With r2SCAN+rVV10, we obtain for the (10-2) face of CaN2F2 (C2/m) (top layer NF, then Ca, from the bulk band edges) an electron affinity (EA) of 1.99 eV.
With HSE06, we obtain for the (210) surface of Mg3CdTe4 (P-43m) (ending in half a plane of Mg over half a plane of Te, Mg (out of MgCd) and 2 Te, from the bulk band edges) an electron affinity (EA) of 3.76 eV.
With r2SCAN+rVV10, we obtain for the (100) face of Pb2Se5 (lead selenide) (P1) (top layer 2 Se, then Se, from the bulk band edges) an electron affinity (EA) of 5.00 eV.
With r2SCAN, we obtain for the (100) face of KNaNdNbO5 (P4/nmm) (top layer 2 O, then KNaNdNbO, from the bulk band edges) (remark: 4f levels left out) an electron affinity (EA) of 0.46 eV.
With HSE06, we obtain for the (001) face of Ag3SbSe2S2 (C2) (top layer a half layer of Ag, then Se, from the bulk band edges) an electron affinity (EA) of 4.76 eV.
With HSE06, we obtain for the (110) face of ordered Mg0.5Cd0.5Te (Pmc21) (top layer MgCdTe2, then MgCdTe2, from the bulk band edges) an electron affinity (EA) of 3.71 eV.
Calculations on the (001) surface of Ag2CdSnSe4 (I-42m) (ending in half a plane of Ag over 2 Se, from the bulk band edges) with HSE06 yield an electron affinity (EA) of 4.79 eV.
With HSE06, we obtain for the (010) face of ZnBeSe2 (zinc beryllium selenide) (Pmc21) (top layer ZnSe, then Be, from the bulk band edges) an electron affinity (EA) of 2.67 eV.